A neutral H interstitial in CaGe3S4 [Pm] (32-atom cell, from the pure elements) was studied in DFT-LDA (remark: doubtful: it includes the strain energy of another functional's geometry), where its formation energy equals 0.78 eV.
Within DFT (PBEsol), a neutral Ca-on-Al antisite (12-fold site) in CaMn4Al8 [Immm] (26-atom cell, from the pure elements) (remark: doubtful: it relaxed to a cell whose proportions differ from the given one's by over 8%) is found to have a formation energy of 3.18 eV.
Within DFT (r2SCAN), a neutral In vacancy (next to 9 In and 3 Mg) in Mg2In3 [R-3m] (35-atom cell, In-rich) is found to have a formation energy of 0.49 eV.
A neutral H interstitial in MgIrZn2O6 [R3] (40-atom cell, from the pure elements) was studied in DFT (PBEsol), where its formation energy equals -1.23 eV.